Simulation summary

We ran r2SCAN on monoclinic O11Ta2W2 (space group C2) and found that its mean electron mass is 2.40 electron masses.

We ran r²SCAN+rVV10 on rhombohedral ILiMgSe (space group R3m) and found that its mean electron mass is 0.26 electron masses.

We ran r²SCAN+rVV10 on Cs2RbTlBi2 (space group Ibam) and found that its mean electron mass is 0.13 electron masses.

When triclinic C15H12N2OS (space group P-1) is calculated with r²SCAN+rVV10, the mean electron mass is 5.60 electron masses.

We ran r2SCAN on BaGaTaO5 (space group C2/c) and found that its mean electron mass is 0.83 electron masses.

We ran r2SCAN on trigonal AlGeP (space group P3m1) and found that its mean electron mass is 0.38 electron masses.

When LiTa3O8 (space group C2/c) is calculated with r2SCAN, the mean electron mass is 1.40 electron masses.

When Hg3USe2Cl6 (space group C2/m) is calculated with r²SCAN+rVV10, the mean electron mass is 1.00 electron masses.